Computed values

We ran r2SCAN+rVV10 on Pca21-phase Hf0.5Zr0.5O2 doped with 6.25% Gd and 6.25% Ga (cation-site basis) and containing 3.12% compensating O vacancies (O-site basis) (stress-free, one quasi-random Hf14Zr14Gd2Ga2O62 cell) (remark: not checked against measurements) and found that its Hill bulk modulus, B_H is 210 GPa and its G_H is 95 GPa. We ran r²SCAN on Pca2₁ ZrO2 with Sc on 3.12% and Nb on 3.12% of the cation sites (stress-free, one quasi-random Zr30ScNbO64 cell) (remark: not checked against measurements) and found that its Hill bulk modulus, B_H is 201 GPa and its G_H is 105 GPa. We ran r2SCAN+rVV10 on tetragonal (P42/nmc) ZrO2 with La on 6.25% of the cation sites and compensating vacancies on 1.56% of the O sites (stress-free, one quasi-random Zr30La2O63 cell) (remark: not checked against measurements) and found that its Hill bulk modulus, B_H is 180 GPa and its G_H is 61 GPa. When ferroelectric orthorhombic (Pca2_1) Hf0.75Zr0.25O2 with 1.56% uncompensated oxygen vacancies (per O site) (stress-free, one quasi-random Hf24Zr8O63 cell) is calculated with LDA (remark: not checked against measurements), the Hill bulk modulus, B_H is 230 GPa and the G_H is 116 GPa. We ran r2SCAN+rVV10 on polar orthorhombic (Pca21) ZrO2 with Ti on 25% of the cation sites (stress-free, one quasi-random Zr24Ti8O64 cell) (remark: not checked against measurements; uncertain, as one strain is very soft) and found that its Hill bulk modulus, B_H is 86 GPa and its G_H is 64 GPa. We ran LDA on polar orthorhombic (Pca21) Hf0.5Zr0.5O2 with Ce on 18.8% of the cation sites (stress-free, one quasi-random Hf13Zr13Ce6O64 cell) (remark: not checked against measurements) and found that its Hill bulk modulus, B_H is 231 GPa and its G_H is 98 GPa. When barium-doped Hf0.5Zr0.5O2 in the polar Pca2_1 phase, Ba on 6.25% of cation sites with compensating V_O on 3.12% of O sites (stress-free, one quasi-random Hf15Zr15Ba2O62 cell) is calculated with LDA (remark: not checked against measurements), the Hill bulk modulus, B_H is 195 GPa and the G_H is 98 GPa. We ran GGA-PBEsol on magnesium-doped HfO2 in the polar Pca2_1 phase, Mg on 9.38% of cation sites with compensating V_O on 4.69% of O sites (stress-free, one quasi-random Hf29Mg3O61 cell) (remark: not checked against measurements; uncertain, as one strain is very soft) and found that its Hill bulk modulus, B_H is 193 GPa and its G_H is 83 GPa. We ran r²SCAN on polar orthorhombic (Pca21) Hf0.5Zr0.5O2 with Si on 3.12% of the cation sites and uncompensated vacancies on 1.56% of the O sites (stress-free, one quasi-random Zr16Hf15SiO63 cell) (remark: not checked against measurements) and found that its Hill bulk modulus, B_H is 196 GPa and its G_H is 104 GPa. We ran r2SCAN+rVV10 on m-phase Hf0.5Zr0.5O2 (P21/c), uncompensated V_O site fraction 6.25% (stress-free, one quasi-random Hf16Zr16O60 cell) (remark: not checked against measurements) and found that its Hill bulk modulus, B_H is 162 GPa and its G_H is 94 GPa. When Ti-doped polar orthorhombic Hf0.5Zr0.5O2 (Pca2₁) with Ti on 6.25% of cation sites (stress-free, one quasi-random Hf15Zr15Ti2O64 cell) is calculated with r2SCAN+rVV10 (remark: not checked against measurements), the Hill bulk modulus, B_H is 200 GPa and the G_H is 111 GPa. When polar orthorhombic Hf0.5Zr0.5O2 doped with 6.25% La (cation-site basis) with both compensating (1.56%) and uncompensated (1.56%) vacancies on the O sites (stress-free, one quasi-random Hf15Zr15La2O62 cell) is calculated with GGA-PBEsol (remark: not checked against measurements; the gap is narrow, which makes responses unsure), the Hill bulk modulus, B_H is 196 GPa and the G_H is 96 GPa.